First-principles data

A recoiling O atom in Al2O3 (aluminum(III) oxide) (corundum phase, 190 atoms, 0 K, recoil atom 4-fold coordinated by Al, initial velocity at ≈3° to [-1010] and 48° to the vector toward a coordinating atom, along a line passing 0.1 Å from the O atom 2.5 Å in front) was studied in r2SCAN molecular dynamics, where its maximum PKA displacement at a recoil energy of 11.9 eV equals 1.09 angstrom, its maximum PKA displacement at a recoil energy of 17.2 eV equals 1.40 angstrom, its maximum PKA displacement at a recoil energy of 20.6 eV equals 1.71 angstrom, its maximum PKA displacement at a recoil energy of 22.6 eV equals 2.43 angstrom and its maximum PKA displacement at a recoil energy of 24.8 eV equals 2.69 angstrom.

Within r2SCAN molecular dynamics, a recoiling O atom in SiO2 (silicon(IV) oxide) (α-quartz prototype, PKA CN = 2 (Si), N = 180 atoms, T = 0 K, v0 along [1 -0.75 -0.25 0.2], 66° to a PKA→neighbor bond, impact parameter b = 1.4 Å for O 3.0 Å downrange) (remark: may be off, as a trajectory didn't conserve energy well) is found to have a maximum PKA displacement at a recoil energy of 15.7 eV of 2.63 angstrom and a maximum PKA displacement at a recoil energy of 17.2 eV of 3.92 angstrom.

Within r2SCAN molecular dynamics, a recoiling Si atom in Si (elemental silicon) (Fd-3m, #227) ([0.29 0 -1] recoil in a 144-atom cell at 0 K, 4-fold Si coordination, launched 44° from the vector to a bonded neighbour, initial line of flight passing 1.4 Å from the Si atom 4.3 Å ahead) is found to have a maximum PKA displacement at a recoil energy of 6.91 eV of 1.51 angstrom, a maximum PKA displacement at a recoil energy of 9.95 eV of 2.34 angstrom, a maximum PKA displacement at a recoil energy of 11.9 eV of 2.64 angstrom, a maximum PKA displacement at a recoil energy of 14.3 eV of 2.89 angstrom, a maximum PKA displacement at a recoil energy of 17.2 eV of 3.16 angstrom and a maximum PKA displacement at a recoil energy of 20.6 eV of 3.44 angstrom.

Within r2SCAN molecular dynamics, a recoiling N atom in AlN (aluminium nitride) (P63mc, #186) (wurtzite phase, PKA bonded to 4 Al, 192 atoms, T = 0 K, launched ~3° off [000-1] and 3° off the vector to a bonded neighbor, aimed to miss the Al atom 1.9 Å ahead by 0.1 Å) is found to have a maximum PKA displacement at a recoil energy of 106 eV of 2.19 angstrom, a maximum PKA displacement at a recoil energy of 117 eV of 2.19 angstrom and a maximum PKA displacement at a recoil energy of 128 eV of 1.82 angstrom.

A recoiling O atom in MgO (magnesium monoxide) (Fm-3m, #225) ([0.2 -0.44 1] recoil in a 184-atom cell at 0 K, 6-fold Mg coordination, launched 26° from the vector to a bonded neighbour, initial line of flight passing 0.8 Å from the Mg atom 4.6 Å ahead) was studied in r2SCAN molecular dynamics, where its maximum PKA displacement at a recoil energy of 11.9 eV equals 1.14 angstrom, its maximum PKA displacement at a recoil energy of 17.2 eV equals 1.43 angstrom, its maximum PKA displacement at a recoil energy of 20.6 eV equals 1.65 angstrom, its maximum PKA displacement at a recoil energy of 24.8 eV equals 2.00 angstrom, its maximum PKA displacement at a recoil energy of 29.7 eV equals 2.65 angstrom and its maximum PKA displacement at a recoil energy of 35.7 eV equals 3.53 angstrom.

Within r2SCAN molecular dynamics, a recoiling As atom in GaAs (gallium monoarsenide) (F-43m, #216) (4 Ga nearest neighbours, 144-atom supercell at 0 K, initial velocity ~3° from [110] and 33° from the vector to one of those neighbours, aimed to pass 0.2 Å from the As atom 4.0 Å ahead) is found to have a maximum PKA displacement at a recoil energy of 20.6 eV of 4.89 angstrom, a maximum PKA displacement at a recoil energy of 24.8 eV of 5.38 angstrom, a maximum PKA displacement at a recoil energy of 27.1 eV of 5.46 angstrom and a maximum PKA displacement at a recoil energy of 29.7 eV of 5.81 angstrom.

Within r2SCAN molecular dynamics, a recoiling Ge atom in ordered Si0.5Ge0.5 (F-43m, #216) ([-0.08 -1 -0.75] knock-on in a 144-atom cell at 0 K, 4-fold coordinated by Si, launched 33° from the vector to a bonded neighbour, initial line of flight passing 0.6 Å from the Ge atom 3.9 Å ahead) is found to have a maximum PKA displacement at a recoil energy of 6.91 eV of 1.68 angstrom, a maximum PKA displacement at a recoil energy of 8.29 eV of 1.95 angstrom, a maximum PKA displacement at a recoil energy of 9.95 eV of 2.20 angstrom, a maximum PKA displacement at a recoil energy of 11.9 eV of 2.43 angstrom, a maximum PKA displacement at a recoil energy of 14.3 eV of 2.66 angstrom and a maximum PKA displacement at a recoil energy of 15.7 eV of 2.77 angstrom.